DFT (r2SCAN) predicts that MgCu2 in Fd-3m has a second-order elastic constant C33 of 147 GPa, a second-order elastic constant C44 of 48.5 GPa and a second-order elastic constant C66 of 48.5 GPa. In experiments on it, the C44 is 42.3 GPa.